First-principles data

amorphous InGaZnO4 of low density (5.53 g/cm³), O atom (bonded to 1 In, 1 Ga and 2 Zn; 2.71 Å from the defect) at an O vacancy holding one H (charge +1; as H on metal; the missing O was bonded to 1 In and 2 Ga; nearest metals Ga at 1.7 Å, In at 2.2 Å, Ga at 2.5 Å, Zn at 3.0 Å and Ga at 3.5 Å); r2SCAN meta-GGA (remark: not checked against measurements; a learned potential made the glass; without the cell's charged background, about 0.2 eV higher per unit of positive charge; with the core hole its sign may differ); initial-state contribution to the O 1s binding energy shift from the average over O atoms in the defect-free film: 0.50 eV; initial-state oxygen 1s core-electron binding energy minus that of the same atom without the defect: 0.23 eV
OH-terminated amorphous SiO₂ (4.1 OH nm⁻²), reaction MoOF4 → MoOF3* + F* at a full inhibitor layer of (dimethylamino)trimethylsilane (bound by SiMe3(NMe2) + H* → SiC3H9* + C2H7N; 2.8 per nm²), less one molecule per cell,, 1.45 nm² cell; ωB97M-V//r2SCAN+rVV10 (remark: not checked against measurements; one patch of a glass that a learned potential made; the slab has a lower form); reaction energy to the adsorbed products, relative to the separated reactants: -0.77 eV